First-principles data

crystal; symmetry; case; lab value; method; remark; result
gray tin (Sn); -; -1% isotropic strain within the (001) plane; "unstrained Sn (I41/amd): shear modulus 20.8 GPa (polycrystal, rolled), Poisson's ratio 0.33 (293 K, annealed); unstrained Sn (tetragonal, I41/amd): Young's modulus 49.9 GPa"; PBEsol; -; "density of states within about 0.2 eV of the Fermi level 0.065 states/eV per atom; shear modulus (Hill average) 22.25 GPa; Young's modulus (Hill average) 57.23 GPa; energy relative to the unstrained cell 1.664 meV/atom; mean in-plane stress, positive in tension -0.577 GPa; Poisson's ratio (Hill average) 0.286"
rock-salt ScAs; Fm-3m; -; -; WC; -; density of states within about 0.2 eV of the Fermi level 0.137 states/eV per atom
IrCuGa2; P4/mmm, tetragonal; lattice fixed to that of IrCuAl2; -; r2SCAN; -; "density of states within about 0.2 eV of the Fermi level 0.316 states/eV per atom; mean Fermi velocity 5.778 10⁵ m/s; Drude plasma energy (mean over directions) 5.272 eV; Drude plasma energy (in the basal plane) 4.845 eV; Drude plasma energy (along c) 6.037 eV; resistivity times mean free path, ρλ (mean over directions) 13.27 10⁻¹⁶ Ω m²"
body-centered cubic Rb; -; +1.6% isotropic strain within the (111) plane; unstrained Rb (Im-3m): plasma energy 3.65 eV (from optical plasma edge, core polarisation neglected); PBE; -; "density of states within about 0.2 eV of the Fermi level 0.892 states/eV per atom; mean Fermi velocity 7.344 10⁵ m/s; Drude plasma energy (mean over directions) 3.774 eV; Drude plasma energy (in the basal plane) 3.774 eV; Drude plasma energy (along c) 3.774 eV; resistivity times mean free path, ρλ (mean over directions) 25.21 10⁻¹⁶ Ω m²"
Pt2Ga3; P-3m1, trigonal; lattice fixed to that of Ni2Ga3; -; PBEsol; -; "density of states within about 0.2 eV of the Fermi level 0.172 states/eV per atom; Drude plasma energy (mean over directions) 6.060 eV; Drude plasma energy (in the basal plane) 6.657 eV; Drude plasma energy (along c) 4.642 eV; resistivity times mean free path, ρλ (mean over directions) 14.71 10⁻¹⁶ Ω m²; resistivity times mean free path, ρλ (in the basal plane) 12.27 10⁻¹⁶ Ω m²"
B2 RuGa; -; at a pressure of 3 GPa; -; PBEsol; -; "density of states within about 0.2 eV of the Fermi level 0.870 states/eV per atom; mean Fermi velocity 4.894 10⁵ m/s; Drude plasma energy (mean over directions) 7.607 eV; resistivity times mean free path, ρλ (mean over directions) 5.665 10⁻¹⁶ Ω m²"
Li2AgIn; F-43m; -; -; WC; -; "density of states within about 0.2 eV of the Fermi level 0.316 states/eV per atom; mean Fermi velocity 10.48 10⁵ m/s"
TiZrN2; P-6m2, hexagonal; -; -; r2SCAN; -; "density of states within about 0.2 eV of the Fermi level 0.277 states/eV per atom; Drude plasma energy (mean over directions) 4.369 eV; Drude plasma energy (in the basal plane) 3.388 eV; Drude plasma energy (along c) 5.857 eV; resistivity times mean free path, ρλ (mean over directions) 14.61 10⁻¹⁶ Ω m²; resistivity times mean free path, ρλ (in the basal plane) 24.27 10⁻¹⁶ Ω m²"
B2 AuZn; -; [111] axis strained uniaxially by +0.5%; -; PBEsol; -; "density of states within about 0.2 eV of the Fermi level 0.233 states/eV per atom; mean Fermi velocity 15.19 10⁵ m/s; Drude plasma energy (mean over directions) 9.496 eV; Drude plasma energy (in the basal plane) 9.480 eV; Drude plasma energy (along c) 9.526 eV; resistivity times mean free path, ρλ (mean over directions) 8.112 10⁻¹⁶ Ω m²"
NbTiN2; P-6m2, hexagonal; -; -; PBE; -; "density of states within about 0.2 eV of the Fermi level 0.459 states/eV per atom; mean Fermi velocity 3.711 10⁵ m/s"
BaPb2As2; P-3m1, trigonal; lattice fixed to that of BaCd2As2; -; PBEsol; -; density of states within about 0.2 eV of the Fermi level 0.241 states/eV per atom
BaSi2; P-3m1, trigonal; lattice fixed to that of CaSi2; -; PBE; -; "density of states within about 0.2 eV of the Fermi level 0.354 states/eV per atom; mean Fermi velocity 5.984 10⁵ m/s"
hexagonal ReB2; P63/mmc; +1% uniaxial strain along [0001]; -; WC; -; density of states within about 0.2 eV of the Fermi level 0.219 states/eV per atom
PdRuGe; F-43m; -; -; PBEsol; -; "density of states within about 0.2 eV of the Fermi level 0.775 states/eV per atom; mean Fermi velocity 4.704 10⁵ m/s; shear modulus (Hill average) 54.18 GPa; Young's modulus (Hill average) 148.7 GPa; Drude plasma energy (mean over directions) 5.999 eV; resistivity times mean free path, ρλ (mean over directions) 7.383 10⁻¹⁶ Ω m²"
Hf2Pd; I4/mmm; on the lattice of Hf2Cu; -; PBE; -; "density of states within about 0.2 eV of the Fermi level 0.735 states/eV per atom; mean Fermi velocity 3.994 10⁵ m/s"
Na; P63/mmc; -; Na (bcc, Im-3m): plasma energy 5.71 eV (optical); PBE; -; "density of states within about 0.2 eV of the Fermi level 0.462 states/eV per atom; mean Fermi velocity 10.64 10⁵ m/s; Drude plasma energy (mean over directions) 6.052 eV; Drude plasma energy (in the basal plane) 6.047 eV; Drude plasma energy (along c) 6.060 eV; resistivity times mean free path, ρλ (mean over directions) 13.91 10⁻¹⁶ Ω m²"
B2 MgTl; Pm-3m, cubic; -; -; PBE; -; "density of states within about 0.2 eV of the Fermi level 0.415 states/eV per atom; mean Fermi velocity 11.99 10⁵ m/s"
Heusler TiRu2Al; Fm-3m; on the lattice of WRu2Al; -; LDA; doubtful: the average over energy may be far from the value at the Fermi level itself, and can even change the other way; density of states within about 0.2 eV of the Fermi level 0.910 states/eV per atom
TiTaCu2; P-6m2, hexagonal; -; -; WC; -; density of states within about 0.2 eV of the Fermi level 1.025 states/eV per atom
MoAg; P4/nmm, tetragonal; lattice fixed to that of ZrAg; -; PBE; -; "density of states within about 0.2 eV of the Fermi level 0.960 states/eV per atom; mean Fermi velocity 3.609 10⁵ m/s"
BiIn2; Fm-3m, cubic; lattice fixed to that of AuIn2; -; PBE; doubtful; density of states within about 0.2 eV of the Fermi level 0.556 states/eV per atom
KTaSe3; Pm-3m, cubic; -; -; PBEsol; -; density of states within about 0.2 eV of the Fermi level 0.422 states/eV per atom
fluorite-type CoSi2; Fm-3m; -2% uniaxial strain along [001]; unstrained CoSi2 (Fm-3m): plasma energy 5.8 eV (optical); PBEsol; -; "density of states within about 0.2 eV of the Fermi level 0.338 states/eV per atom; mean Fermi velocity 7.486 10⁵ m/s; Drude plasma energy (mean over directions) 6.483 eV; Drude plasma energy (in the basal plane) 6.544 eV; Drude plasma energy (along c) 6.358 eV; resistivity times mean free path, ρλ (mean over directions) 9.162 10⁻¹⁶ Ω m²"
MoRu5; P-6m2, hexagonal; -; -; PBEsol; -; "density of states within about 0.2 eV of the Fermi level 0.920 states/eV per atom; Drude plasma energy (mean over directions) 7.236 eV; Drude plasma energy (in the basal plane) 7.497 eV; Drude plasma energy (along c) 6.685 eV; resistivity times mean free path, ρλ (mean over directions) 5.503 10⁻¹⁶ Ω m²; resistivity times mean free path, ρλ (in the basal plane) 5.401 10⁻¹⁶ Ω m²"